First-principles data

formula; symmetry; system; measured; method; remark; result
Mg₂O₆ScTa; R3; (112̄0) surface plane, outermost layer O, subsurface 2 O, from the bulk band edges; -; HSE; -; electron affinity (EA) 1.95 eV
Fe₂O₅Sr₃; Cmmm; (041) surface plane, outermost layer half a plane of O, subsurface SrO; -; r²SCAN+U; -; magnetic moment within the atomic spheres of the uppermost Fe atoms 3.21 Bohr magnetons
α-Al₂O₃; R3̄c; pair made of an O-site vacancy and C at the Al position (V_O–C_Al); -; HSE; "C_Al–v_O(-1) can rearrange into a lower defect; C_Al–v_O can rearrange into a lower defect"; binding energy (energy released on pairing) for C_Al[-1] + V_O[0] → (C_Al-V_O)[-1] 2.51 eV
BaCu2GeS4; P3121; interstitial H, in the growth that favours it most; -; r²SCAN with HSE06 band edges; further charges may be stable; ΔH_f (E_F = E_VBM + E_g/2) 1.70 eV
Ge8Se7S; P-1; (-112) surface, ending in Se3S over 4 Se; -; r²SCAN+rVV10; -; "height of occupied surface states above the valence-band maximum (VBM) 0.12 eV; azimuthally averaged tensile surface stress 0.2 N/m"
CdMgTe₂; Pmc2₁; (100) surface plane, outermost layer MgTe, subsurface CdTe, from the bulk band edges; -; HSE; -; electron affinity (EA) 3.59 eV
FFeO₃Sr₂; P4/nmm; -; -; r²SCAN+U; -; "energy above the ground-state hull 3 meV/atom; volumetric mass density 5.04 g/cm³"
Li₈O₆Pb; R3̄; Li on the Pb site (Li_Pb); -; HSE; -; "(-2/-3) charge transition level above the VBM 1.93 eV; (-2/-3) charge transition level below the CBM 2.16 eV"
Te₃Y₂; R3̄m; I at the Te position (I_Te), site 6c at 0 0 0.22; -; r²SCAN+rVV10 with HSE06 band edges; further charges may be stable; "(+1/0) charge transition level above the VBM 1.48 eV; (+1/0) charge transition level below the CBM 0.04 eV"
Ni3Ge2; Pmma; neutral Ni vacancy, site 2e at 0.25 0 0.33, Ni-rich; -; r²SCAN; -; E_f 0.40 eV
Br₄Np; C2/m; -; formation enthalpy = -183 kcal/mol (298 K); r²SCAN+rVV10; -; "energy above the ground-state hull 10 meV/atom; E_coh per atom 3.76 eV per atom; volumetric mass density 5.50 g/cm³; SOC-corrected formation energy -1.587 eV per atom"
GeHfO₆Sr₂; P4/mmm; (100) surface plane, outermost layer Sr₂O₂, subsurface HfGeO₄, from the bulk band edges; -; HSE; -; electron affinity (EA) 1.06 eV
TlNdS2; R-3m; interstitial Tl; -; r²SCAN+rVV10 with HSE06 band edges; further charges may be stable; "number of singly occupied orbitals in the +1 charge state 0.00; number of singly occupied orbitals in the 0 charge state 1; number of singly occupied orbitals in the -1 charge state 0.00"
AsCuSr; P6₃/mmc; self-trapped hole (STH); -; r²SCAN; no self-trapped carrier was found; energy gain of the trapped state over the delocalized state 0.00 eV
Ga₃Ru; P4₂/mnm; (111) surface plane, outermost layer half a plane of Ga, subsurface Ga; -; r²SCAN; -; out-of-plane displacement of outer gallium atoms (positive away from the slab centre) -0.25 Å
ZnScInS4; Imma; (001) surface, ending in half a plane of Zn over Sc2S4, from the bulk band edges; -; r²SCAN; -; IP 6.15 eV